Calculated properties

Calculations on Mg3Cd3HfO8 in C2/m with GGA-PBEsol yield a bulk modulus of 127 GPa.

With PET-OMat-S (machine-learned potential), we obtain for Mg3Hf2TiZr3Pd3 in Cmm2 a bulk modulus of 78 GPa.

Calculations on CaScLi2Ga2 in P-3m1 with HSE yield a lowest zone-center optical phonon frequency (negative if imaginary) of 87.91 cm^-1.

Calculations on Ga5N3PAs in Imm2 with revTPSS yield an electronic density of states near the Fermi level (within about 0.2 eV) of 0.073 states/eV per atom.